Computed values

tetragonal La$_2$Rh$_2$Au (P4/mbm), La$_\text{Au}$[0] center, supercell of 30 atoms by HSE12s → DOS within ~0.4 eV of E$_F$ 0.492 states/eV per atom
tetragonal LaRhAl$_4$Si$_2$ (P4/mmm), C$_\text{i}$[0] center, supercell of 32 atoms by r2SCAN → DOS within ~0.4 eV of E$_F$ 0.258 states/eV per atom
rhombohedral Nb$_2$WCo$_9$ (R3m), V$_\text{Co}$[0] center (site 3 of 3), supercell of 36 atoms by r2SCAN+rVV10 → DOS within ~0.4 eV of E$_F$ 0.852 states/eV per atom
trigonal Mg$_2$Y$_3$In (P-3m1), Cd$_\text{In}$ center, x_Cd = 16.7% by PBEsol → DOS within ~0.4 eV of E$_F$ 0.892 states/eV per atom
orthorhombic Ti$_2$TaPt$_3$ (Imma), Nb$_\text{Ti}$ center (next to 8 Pt, 2 Ta and 2 Ti), site fraction 1/12 by HSE06 → DOS within ~0.4 eV of E$_F$ 0.596 states/eV per atom
MgAg2TeSe4 (Imma), neutral Se-on-Ag antisite (site 1 of 2), 32-atom cell by BLYP (remark: doubtful) → DOS within ~0.4 eV of E$_F$ 0.300 states/eV per atom
orthorhombic Nb$_4$SiC$_2$ (Cmcm), V$_\text{Nb}$[0] center (16-fold site), supercell of 42 atoms by HSE06 → DOS within ~0.4 eV of E$_F$ 0.309 states/eV per atom
B2 TiRu (Pm-3m), Ag$_\text{Ti}$ center, site fraction 1/16 by PBEsol → DOS within ~0.4 eV of E$_F$ 0.363 states/eV per atom
δ′-Ti$_2$N (I4$_1$/amd), W$_\text{Ti}$ center, site fraction 1/20 by PBEsol → DOS within ~0.4 eV of E$_F$ 0.494 states/eV per atom
tetragonal MgLa$_2$YO (P4/mmm) by TM → DOS within ~0.4 eV of E$_F$ 0.858 states/eV per atom
RhGe4 (P3121), In substituting for Ge (site 1 of 3), 1 in 24 by HSE06 → DOS within ~0.4 eV of E$_F$ 0.206 states/eV per atom
rhombohedral Sc$_4$Pt$_2$AgCu (R-3m) by HSE06 → DOS within ~0.4 eV of E$_F$ 0.504 states/eV per atom
hexagonal Nb$_2$CrFe$_3$ (P6$_3$/mmc), Sc$_\text{Nb}$ center, site fraction 1/12 by PBEsol → DOS within ~0.4 eV of E$_F$ 1.330 states/eV per atom, degree of spin polarisation around E$_F$ -11.32 %, cell spin magnetic moment 11.32 Bohr magnetons, largest atomic spin magnetic moment 0.941 Bohr magnetons
trigonal Au$_5$Cu$_3$Sn$_8$ (P3m1) by BEEF-vdW → DOS within ~0.4 eV of E$_F$ 0.352 states/eV per atom
Ta7Nb9 (Pm-3m), neutral Ta vacancy (site 2 of 3), 32-atom cell by r2SCAN → DOS within ~0.4 eV of E$_F$ 1.159 states/eV per atom
hexagonal Sr$_4$Zn$_2$AlSi$_5$ (P-6m2), Ag$_\text{Zn}$ center, site fraction 1/6 by PBEsol (remark: doubtful: the cells may differ in a second way, such as a distortion that only some of them made, so their differences needn't come from the stated change) → DOS within ~0.4 eV of E$_F$ 0.410 states/eV per atom
tetragonal YRh$_2$Sn (I4/mmm) by LDA (VWN) → DOS within ~0.4 eV of E$_F$ 0.490 states/eV per atom
Co5Ga (C2/m) by LDA → DOS within ~0.4 eV of E$_F$ 1.293 states/eV per atom, degree of spin polarisation around E$_F$ -50.83 %, largest atomic spin magnetic moment 1.458 Bohr magnetons
Ni5Cu3 (R-3m), neutral Cu-on-Ni antisite (site 2 of 3), 32-atom cell by PBEsol → DOS within ~0.4 eV of E$_F$ 1.283 states/eV per atom, degree of spin polarisation around E$_F$ -34.17 %, cell spin magnetic moment 6.953 Bohr magnetons, largest atomic spin magnetic moment 0.400 Bohr magnetons
trigonal SnGe$_{14}$C (P3m1), V$_\text{C}$[0] center, supercell of 64 atoms by HSE06 → DOS within ~0.4 eV of E$_F$ 0.095 states/eV per atom
tetragonal Au$_5$Ag (P4/mmm) by r2SCAN → DOS within ~0.4 eV of E$_F$ 0.280 states/eV per atom
ScZr4 (C2/m), neutral Sc-on-Zr antisite, 30-atom cell by HSE06 → DOS within ~0.4 eV of E$_F$ 1.137 states/eV per atom
γ-Nb$_5$Si$_3$ by HSE06 → DOS within ~0.4 eV of E$_F$ 0.506 states/eV per atom
trigonal MoSi$_7$C$_8$ (P3m1) by GFN1-xTB (tight binding) → DOS within ~0.4 eV of E$_F$ 0.193 states/eV per atom
Ba2Nb5O9 (P4/mmm) by LDA → DOS within ~0.4 eV of E$_F$ 0.204 states/eV per atom
triclinic Sc$_4$Nb$_6$Ge$_5$As (P1), intermediate pair configuration by PBEsol → DOS within ~0.4 eV of E$_F$ 0.544 states/eV per atom, E$_{int}$ of the pair (< 0 for attraction) -0.029 eV
SrPtAl6 (P4/mmm) by revTPSS → DOS within ~0.4 eV of E$_F$ 0.295 states/eV per atom
orthorhombic Sr$_4$Zn$_3$Ga (Pmm2), V$_\text{Sr}$[0] center (next to 2 Ga and 5 Zn), supercell of 32 atoms by BEEF-vdW → DOS within ~0.4 eV of E$_F$ 0.813 states/eV per atom
cubic Sr$_3$Nb$_4$O$_{12}$ (Im-3), V$_\text{Nb}$[0] center, supercell of 38 atoms by r2SCAN → DOS within ~0.4 eV of E$_F$ 0.244 states/eV per atom
delta-AuSn (P63/mmc), Be substituting for Au, 1 in 16 by PBEsol → DOS within ~0.4 eV of E$_F$ 0.342 states/eV per atom
monoclinic Y$_6$AsN$_2$S$_2$ (C2/m) by PBEsol → DOS within ~0.4 eV of E$_F$ 0.369 states/eV per atom
Mo3Ir (Pm-3n), Mg substituting for Ir, 1 in 8 by r2SCAN+rVV10 → DOS within ~0.4 eV of E$_F$ 0.964 states/eV per atom